Relaxed structures from a DFT study of interstitial Zn at the Ga core of the Frank partial of vacancy type in GaAs (F-43m)

They can include metastable forms and reference structures, such as a clean host or a free molecule. Learned potentials proposed many of the starting structures, and made any amorphous part.

The defect in the dipole's cell (As308Ga308Zn, charge +2), relaxed in r2SCAN:
617
Lattice="21.3215 -21.2769 -1.8854 20.0624 21.2769 1.9412 0 0 16.0337" pbc="T T T"
Ga 30.554 -3.963 -0.078
Ga 26.284 -11.058 0.028
As 26.279 -8.596 0.032
Ga 28.525 -7.646 -0.007
As 33.056 -7.428 0.042
Ga 7.867 -6.64 0.047
As 28.482 -5.225 0.025
Ga 23.986 -4.543 0.036
As 7.918 -4.171 0.036
Ga 10.281 -3.618 -0.028
Ga 3.36 -2.957 0.035
As 24.092 -2.111 0.039
Ga 26.353 -1.238 -0.023
As 3.503 -0.472 0.047
As 19.115 -18.334 0.095
Ga 21.504 -17.577 0.098
As 21.586 -15.116 0.076
Ga 23.943 -14.344 0.063
Ga 16.945 -14.103 0.081
As 23.965 -11.88 0.053
As 16.997 -11.638 0.074
Ga 19.343 -10.952 0.068
Ga 12.43 -10.4 0.082
As 19.372 -8.501 0.066
As 12.446 -7.947 0.093
Ga 21.691 -7.76 0.054
Ga 14.813 -7.387 0.063
Ga 35.276 -6.246 0.061
As 21.695 -5.313 0.054
As 14.847 -4.956 0.065
Ga 17.19 -4.324 0.07
As 35.284 -3.716 0.058
Ga 37.657 -2.837 0.061
As 17.248 -1.905 0.092
Ga 19.559 -1.167 0.071
Ga 12.705 -0.593 0.099
As 37.729 -0.344 0.051
Ga 14.956 2.122 0.221
As 12.603 1.739 0.876
Ga 9.472 7.554 1.788
As 7.361 6.175 1.942
As 14.092 7.661 1.929
As 9.532 10.02 1.879
Ga 11.674 11.335 1.923
Ga 27.458 -14.308 2.038
As 27.461 -11.805 2.044
Ga 29.674 -10.668 2.019
As 29.713 -8.194 2.035
Ga 25.128 -7.809 2.044
Ga 31.82 -6.865 2.044
As 25.088 -5.362 2.046
Ga 27.323 -4.461 2.03
As 31.892 -4.22 2.044
As 4.509 -3.836 2.037
Ga 6.898 -3.168 2.038
Zn 29.908 -2.52 2.046
As 27.534 -2.024 2.034
As 7.177 -0.655 2.027
As 34.115 -0.272 2.045
Ga 4.82 0.314 2.025
Ga 31.907 0.944 2.035
As 22.99 1.181 2.048
Ga 25.297 1.944 2.036
As 4.973 2.816 2.014
As 32.15 3.443 2.025
Ga 7.38 3.597 2.022
Ga 34.54 4.028 2.028
As 25.305 4.351 2.027
As 18.538 4.529 2.047
Ga 27.647 4.924 2.024
Ga 20.824 5.308 2.029
As 34.647 6.514 2.017
As 27.727 7.355 2.009
As 20.845 7.746 1.996
Ga 30.104 7.865 2.012
Ga 23.159 8.483 2
Ga 16.337 8.588 1.967
As 30.125 10.32 2.003
As 23.188 10.925 1.986
As 16.306 11.032 1.954
Ga 25.528 11.605 1.993
Ga 18.614 11.869 1.968
As 25.564 14.052 1.982
As 18.638 14.326 1.959
Ga 20.981 15.107 1.97
As 21.049 17.566 1.963
As 22.686 -18.407 2.107
Ga 17.953 -17.48 2.099
As 25.118 -15.154 2.071
As 18.066 -15.006 2.085
Ga 20.427 -14.279 2.082
As 20.474 -11.818 2.072
As 13.547 -11.334 2.074
Ga 22.807 -11.06 2.06
Ga 15.898 -10.714 2.077
As 22.822 -8.604 2.057
As 15.92 -8.264 2.078
As 8.96 -7.566 2.059
Ga 18.266 -7.621 2.071
Ga 11.309 -6.961 2.068
As 18.29 -5.184 2.075
As 11.326 -4.478 2.074
Ga 20.6 -4.452 2.063
Ga 13.734 -4.112 2.07
Ga 34.109 -2.846 2.051
As 20.688 -2.016 2.065
As 13.711 -1.717 2.079
Ga 22.988 -1.242 2.052
Ga 16.086 -1.071 2.084
Ga 38.969 0.467 2.056
As 16.258 1.32 2.096
Ga 18.523 2.1 2.066
Ga 13.995 5.265 2.13
As 11.572 4.743 2.542
As 12.748 1.5 3.39
As 10.85 6.881 3.666
Ga 12.895 8.28 3.91
As 12.89 10.719 3.927
As 15.148 14.259 3.947
As 12.449 -7.934 4.048
As 33.062 -7.443 4.039
As 28.471 -5.203 4.043
As 35.285 -3.717 4.05
Ga 3.361 -2.96 4.033
As 3.508 -0.477 4.005
Ga 1.173 0.398 4
Ga 15.043 2.116 4.031
As 8.558 2.608 4.05
As 35.629 3.066 4.039
Ga 3.755 3.646 4
As 28.74 4.108 4.047
As 21.916 4.456 4.04
Ga 31.125 4.476 4.041
Ga 24.221 5.194 4.044
Ga 17.431 5.352 4.049
As 31.214 6.933 4.019
Ga 33.577 7.485 4.023
As 24.274 7.622 4.003
As 17.439 7.785 3.99
Ga 26.612 8.277 3.99
Ga 19.735 8.59 4.001
As 26.643 10.709 3.99
As 19.749 11.038 3.979
Ga 29.017 11.252 4.003
Ga 15.132 11.776 3.956
Ga 22.076 11.799 3.987
As 22.122 14.255 3.977
Ga 24.477 14.969 3.987
Ga 17.473 15.135 3.961
As 17.51 17.605 3.953
Ga 19.884 18.404 3.962
As 19.979 20.88 3.953
As 19.117 -18.336 4.107
Ga 21.505 -17.581 4.112
As 21.584 -15.119 4.089
Ga 23.94 -14.348 4.08
Ga 16.952 -14.098 4.088
As 23.958 -11.883 4.068
As 17.002 -11.635 4.079
Ga 26.271 -11.058 4.053
Ga 19.347 -10.949 4.077
Ga 12.438 -10.387 4.063
As 26.27 -8.594 4.055
As 19.376 -8.499 4.074
Ga 21.695 -7.76 4.065
Ga 28.501 -7.613 4.051
Ga 14.812 -7.366 4.088
Ga 7.86 -6.636 4.063
Ga 35.277 -6.248 4.055
As 21.698 -5.314 4.067
As 14.839 -4.93 4.098
Ga 23.99 -4.544 4.062
Ga 17.187 -4.32 4.081
As 7.903 -4.164 4.067
Ga 37.656 -2.836 4.065
As 24.094 -2.112 4.061
As 17.249 -1.902 4.071
Ga 19.559 -1.161 4.061
Ga 26.357 -1.244 4.1
Ga 12.712 -0.786 4.138
As 37.728 -0.343 4.059
As 30.559 0.501 4.088
Ga 35.396 0.548 4.058
As 26.404 1.134 4.053
As 19.563 1.269 4.095
Ga 21.859 2.025 4.054
As 15.171 4.51 4.09
Ga 30.556 -3.966 4.163
Ga 10.271 -3.642 4.18
Ga 8.252 0.107 4.152
Ga 11.029 3.088 4.256
Ga 29.676 -1.679 4.548
As 10.357 -1.223 4.819
Ga 28.605 1.827 4.82
Ga 9.561 7.308 5.791
As 9.598 9.866 5.837
As 7.349 6.138 5.905
As 13.994 7.53 5.941
Ga 11.674 11.311 5.922
As 27.485 -11.817 6.042
Ga 29.713 -10.696 5.964
As 29.769 -8.21 6.017
As 4.473 -3.851 6.046
Ga 4.672 0.335 6.035
Ga 25.219 1.921 6.036
As 4.957 2.817 6.004
As 32.171 3.445 6.046
Ga 7.38 3.589 6.022
Ga 34.548 4.043 6.045
As 25.345 4.346 6.031
Ga 27.674 5.065 6.027
Ga 20.807 5.298 6.045
As 34.656 6.524 6.032
As 27.713 7.459 6.015
As 20.858 7.739 6.002
Ga 30.108 7.887 6.017
Ga 16.25 8.52 5.984
Ga 23.169 8.484 6.005
As 30.134 10.338 6.01
As 23.189 10.924 5.993
As 16.282 10.986 5.965
Ga 25.534 11.586 6
Ga 18.593 11.847 5.978
As 25.564 14.038 5.994
As 18.628 14.31 5.967
Ga 20.974 15.098 5.976
As 21.048 17.56 5.967
As 22.699 -18.405 6.119
Ga 17.953 -17.478 6.108
As 25.138 -15.153 6.08
As 18.066 -15.001 6.095
Ga 20.426 -14.274 6.091
Ga 27.495 -14.326 6.052
As 20.477 -11.811 6.082
As 13.54 -11.306 6.082
Ga 22.809 -11.048 6.073
Ga 15.9 -10.722 6.083
As 22.832 -8.589 6.07
As 15.924 -8.279 6.081
Ga 25.136 -7.779 6.061
As 8.974 -7.572 6.064
Ga 18.266 -7.623 6.08
Ga 11.359 -7.089 6.081
Ga 31.883 -6.827 6.059
As 25.134 -5.324 6.06
As 18.287 -5.189 6.082
As 11.412 -4.662 6.088
Ga 20.596 -4.456 6.072
Ga 27.388 -4.418 6.068
As 31.954 -4.287 6.103
Ga 13.746 -4.007 6.105
Ga 6.84 -3.17 6.068
Ga 34.122 -2.898 6.064
As 20.659 -2.023 6.076
As 27.713 -1.979 6.083
As 13.859 -1.564 6.147
Ga 22.963 -1.251 6.06
Ga 16.207 -1.028 6.092
As 6.928 -0.64 6.088
As 34.151 -0.302 6.062
Ga 38.979 0.462 6.067
Ga 31.977 0.929 6.076
As 22.945 1.172 6.056
As 16.058 1.374 6.138
Ga 18.387 2.116 6.083
As 18.508 4.541 6.073
Ga 13.898 5.079 6.075
As 12.113 3.433 6.385
As 10.386 -1.188 7.346
Ga 28.628 1.842 7.292
As 10.71 6.855 7.847
Ga 12.826 8.205 7.935
As 12.87 10.674 7.932
Ga 28.535 -7.638 8.037
As 28.519 -5.223 8.047
Ga 10.281 -3.618 7.989
Ga 8.337 0.201 7.968
Ga 1.173 0.4 8.04
As 26.406 1.19 8.042
As 8.59 2.815 8.05
As 35.633 3.061 8.047
Ga 3.776 3.647 8.01
As 28.745 4.135 8.018
As 21.923 4.456 8.044
Ga 31.13 4.507 8.031
Ga 24.223 5.2 8.016
As 31.216 6.956 8.024
Ga 33.578 7.509 8.029
As 24.271 7.627 8.016
As 17.446 7.786 7.985
Ga 26.611 8.276 8.036
Ga 19.741 8.588 7.995
As 26.64 10.707 8.016
As 19.749 11.035 7.984
Ga 29.011 11.251 8.012
Ga 15.109 11.763 7.958
Ga 22.075 11.794 7.994
As 22.112 14.248 7.984
As 15.137 14.253 7.95
Ga 24.463 14.957 7.991
Ga 17.466 15.134 7.965
As 17.509 17.605 7.959
Ga 19.888 18.406 7.969
As 20.005 20.882 7.961
As 19.119 -18.335 8.112
Ga 21.506 -17.576 8.115
As 21.588 -15.114 8.093
Ga 23.945 -14.342 8.081
Ga 16.955 -14.09 8.098
As 23.969 -11.878 8.071
As 17.004 -11.627 8.091
Ga 26.286 -11.053 8.051
Ga 19.349 -10.944 8.086
Ga 12.432 -10.395 8.099
As 26.288 -8.592 8.055
As 19.378 -8.494 8.084
As 12.447 -7.942 8.111
Ga 21.698 -7.752 8.075
As 33.08 -7.463 8.061
Ga 14.815 -7.384 8.08
Ga 7.867 -6.64 8.064
Ga 35.281 -6.254 8.071
As 21.707 -5.305 8.075
As 14.848 -4.954 8.082
Ga 24.004 -4.545 8.067
Ga 17.19 -4.321 8.089
As 7.918 -4.172 8.053
Ga 30.555 -3.895 8.069
As 35.293 -3.723 8.076
Ga 3.36 -2.957 8.051
Ga 37.657 -2.839 8.079
As 24.114 -2.109 8.056
As 17.248 -1.903 8.112
Ga 19.559 -1.164 8.091
Ga 26.353 -1.174 8.098
Ga 12.704 -0.593 8.115
As 3.504 -0.473 8.063
As 37.728 -0.346 8.072
As 30.551 0.513 8.056
Ga 35.392 0.537 8.075
As 19.568 1.265 8.058
Ga 21.861 2.025 8.059
As 15.112 4.526 8.119
Ga 17.386 5.355 8.082
Ga 29.581 -1.69 8.168
Ga 14.956 2.122 8.237
Ga 10.734 4.341 8.166
As 12.603 1.739 8.893
Ga 9.473 7.553 9.806
As 14.09 7.662 9.94
As 9.535 10.015 9.898
Ga 11.684 11.318 9.935
Ga 29.686 -10.646 10.036
Ga 27.402 -4.412 10.047
As 7.178 -0.656 10.044
Ga 4.821 0.314 10.042
As 4.974 2.815 10.031
As 32.173 3.5 10.042
Ga 7.38 3.597 10.039
Ga 34.559 4.053 10.045
As 25.302 4.379 10.044
Ga 27.648 4.937 10.041
Ga 20.823 5.31 10.047
As 7.362 6.175 9.959
As 34.66 6.534 10.034
As 27.728 7.367 10.026
As 20.845 7.748 10.014
Ga 30.104 7.879 10.029
Ga 23.159 8.484 10.017
Ga 16.335 8.589 9.982
As 30.126 10.331 10.02
As 23.188 10.926 10.003
As 16.304 11.034 9.968
Ga 25.528 11.605 10.01
Ga 18.613 11.87 9.984
As 25.564 14.052 9.999
As 18.636 14.326 9.974
Ga 20.98 15.106 9.986
As 21.049 17.565 9.979
As 22.688 -18.406 10.124
Ga 17.956 -17.478 10.114
As 25.121 -15.151 10.088
As 18.07 -15.002 10.101
Ga 20.431 -14.273 10.098
Ga 27.462 -14.302 10.056
As 20.481 -11.81 10.089
As 27.473 -11.798 10.061
As 13.551 -11.326 10.092
Ga 22.815 -11.048 10.077
Ga 15.902 -10.708 10.095
As 22.838 -8.588 10.074
As 15.923 -8.259 10.095
As 29.767 -8.177 10.052
Ga 25.145 -7.779 10.061
As 8.96 -7.565 10.077
Ga 18.269 -7.617 10.088
Ga 11.309 -6.96 10.085
Ga 31.891 -6.798 10.061
As 25.147 -5.324 10.063
As 18.294 -5.18 10.092
As 11.326 -4.478 10.091
Ga 20.605 -4.448 10.081
As 31.91 -4.278 10.06
Ga 13.733 -4.111 10.088
As 4.508 -3.836 10.054
Ga 6.898 -3.169 10.055
Ga 34.073 -2.907 10.068
As 20.696 -2.013 10.083
As 27.729 -1.971 10.052
As 13.709 -1.716 10.096
Ga 23 -1.24 10.068
Ga 16.083 -1.069 10.102
As 34.084 -0.285 10.062
Ga 38.972 0.464 10.073
Ga 31.906 1.026 10.051
As 22.988 1.185 10.065
As 16.257 1.323 10.114
Ga 25.283 1.98 10.053
Ga 18.521 2.102 10.083
As 18.537 4.531 10.064
Ga 13.994 5.266 10.143
As 11.573 4.741 10.556
As 12.748 1.499 11.408
As 10.851 6.878 11.683
Ga 29.58 -1.687 11.931
Ga 12.897 8.275 11.927
As 12.894 10.71 11.944
Ga 28.511 -7.605 12.04
Ga 30.553 -3.891 12.046
Ga 26.355 -1.182 12.013
As 3.509 -0.477 12.022
Ga 1.175 0.399 12.017
As 30.553 0.513 12.046
Ga 35.39 0.54 12.048
Ga 15.042 2.12 12.049
As 35.634 3.065 12.05
Ga 3.757 3.648 12.018
As 31.217 6.955 12.037
Ga 33.582 7.495 12.04
As 24.273 7.628 12.024
As 17.436 7.788 12.007
Ga 26.612 8.279 12.01
Ga 19.733 8.591 12.019
As 26.644 10.711 12.009
As 19.746 11.04 11.996
Ga 29.017 11.254 12.023
Ga 15.132 11.776 11.973
Ga 22.075 11.799 12.005
As 15.149 14.257 11.965
As 22.119 14.255 11.994
Ga 24.475 14.968 12.004
Ga 17.472 15.134 11.978
As 17.512 17.603 11.97
Ga 19.884 18.403 11.979
As 19.982 20.879 11.97
As 19.118 -18.336 12.122
Ga 21.506 -17.58 12.128
As 21.585 -15.117 12.106
Ga 23.941 -14.346 12.095
Ga 16.953 -14.096 12.102
As 23.96 -11.88 12.084
As 17.004 -11.633 12.096
Ga 26.274 -11.053 12.064
Ga 19.349 -10.946 12.093
Ga 12.437 -10.387 12.081
As 26.279 -8.589 12.066
As 19.379 -8.496 12.09
As 12.449 -7.934 12.066
Ga 21.699 -7.754 12.079
As 33.085 -7.474 12.056
Ga 14.812 -7.366 12.105
Ga 7.859 -6.636 12.081
Ga 35.282 -6.255 12.08
As 21.709 -5.307 12.081
As 28.507 -5.201 12.053
As 14.838 -4.929 12.114
Ga 24.007 -4.547 12.065
Ga 17.186 -4.319 12.096
As 7.903 -4.164 12.085
As 35.292 -3.723 12.066
Ga 3.36 -2.96 12.05
Ga 37.656 -2.838 12.082
As 24.114 -2.111 12.078
As 17.248 -1.901 12.086
Ga 19.558 -1.159 12.074
As 37.727 -0.344 12.073
As 26.405 1.183 12.062
As 19.561 1.27 12.112
Ga 21.857 2.027 12.071
As 8.558 2.608 12.067
As 28.745 4.129 12.063
As 15.168 4.514 12.107
As 21.915 4.459 12.058
Ga 31.13 4.505 12.051
Ga 24.218 5.202 12.067
Ga 17.43 5.354 12.067
Ga 10.27 -3.642 12.197
Ga 12.711 -0.786 12.156
Ga 8.252 0.107 12.169
Ga 11.029 3.088 12.272
As 10.356 -1.224 12.837
Ga 28.627 1.839 12.806
Ga 9.562 7.308 13.808
As 7.351 6.137 13.921
As 9.601 9.863 13.853
Ga 11.683 11.297 13.944
Ga 29.713 -10.696 13.975
As 29.769 -8.209 14.017
Ga 31.882 -6.823 14.043
Ga 27.389 -4.418 14.048
As 31.951 -4.282 14.014
As 27.71 -1.979 14.033
Ga 31.976 0.93 14.03
As 4.957 2.817 14.021
As 32.172 3.446 14.04
Ga 7.38 3.59 14.039
Ga 34.549 4.044 14.05
Ga 27.674 5.065 14.048
As 34.657 6.525 14.046
As 13.992 7.533 13.964
As 27.714 7.459 14.035
As 20.857 7.739 14.019
Ga 30.108 7.888 14.039
Ga 16.248 8.522 14.003
Ga 23.168 8.485 14.026
As 30.134 10.338 14.03
As 23.189 10.925 14.011
As 16.28 10.988 13.985
Ga 25.533 11.586 14.018
Ga 18.592 11.848 13.997
As 25.563 14.038 14.012
As 18.626 14.311 13.987
Ga 20.972 15.098 13.994
As 21.047 17.56 13.985
As 22.698 -18.405 14.136
Ga 17.952 -17.477 14.123
As 25.138 -15.153 14.096
As 18.064 -15.002 14.11
Ga 20.425 -14.274 14.107
Ga 27.495 -14.326 14.067
As 20.476 -11.812 14.098
As 27.486 -11.817 14.055
As 13.536 -11.314 14.099
Ga 22.809 -11.049 14.087
Ga 15.897 -10.727 14.1
As 22.831 -8.589 14.084
As 15.922 -8.283 14.097
Ga 25.136 -7.779 14.068
As 8.974 -7.573 14.082
Ga 18.264 -7.626 14.095
Ga 11.358 -7.09 14.098
As 25.134 -5.324 14.073
As 18.286 -5.191 14.096
As 11.412 -4.663 14.105
Ga 20.595 -4.457 14.084
Ga 13.746 -4.008 14.122
As 4.472 -3.851 14.063
Ga 6.84 -3.169 14.086
Ga 34.121 -2.897 14.071
As 20.658 -2.024 14.084
Ga 22.962 -1.252 14.076
Ga 16.207 -1.027 14.107
As 6.928 -0.64 14.105
As 34.15 -0.301 14.062
Ga 4.672 0.335 14.052
Ga 38.98 0.463 14.077
As 22.945 1.172 14.07
Ga 25.219 1.921 14.067
Ga 18.387 2.116 14.101
As 25.345 4.346 14.05
As 18.507 4.542 14.091
Ga 13.897 5.082 14.095
Ga 20.806 5.298 14.063
As 13.859 -1.564 14.163
As 16.057 1.375 14.155
As 12.112 3.435 14.402
Ga 28.605 1.83 15.277
As 10.386 -1.188 15.363
Ga 29.666 -1.678 15.574
As 10.71 6.856 15.865
Ga 8.338 0.202 15.985
As 30.556 0.503 16.017
Ga 3.776 3.647 16.026
As 28.739 4.115 16.033
Ga 31.126 4.479 16.04
Ga 24.226 5.193 16.039
As 31.214 6.935 16.042
Ga 33.573 7.5 16.046
As 24.271 7.621 16.035
As 17.446 7.786 16.003
Ga 12.826 8.205 15.962
Ga 19.741 8.587 16.013
As 12.869 10.675 15.962
As 26.64 10.705 16.034
As 19.748 11.035 16.002
Ga 29.011 11.249 16.032
Ga 15.109 11.763 15.981
Ga 22.074 11.794 16.012
As 22.112 14.248 16.002
As 15.137 14.254 15.978
Ga 24.463 14.958 16.009
Ga 17.466 15.134 15.987
As 17.509 17.606 15.977
Ga 19.888 18.406 15.987
As 20.005 20.883 15.977
Ga 1.171 0.4 16.056
Ga 35.397 0.547 16.066
As 26.404 1.14 16.052
As 19.569 1.263 16.074
Ga 21.862 2.022 16.076
As 8.59 2.815 16.067
As 35.63 3.064 16.057
As 15.111 4.526 16.137
As 21.923 4.454 16.061
Ga 17.386 5.355 16.1
Ga 26.61 8.274 16.055
Ga 10.734 4.342 16.185
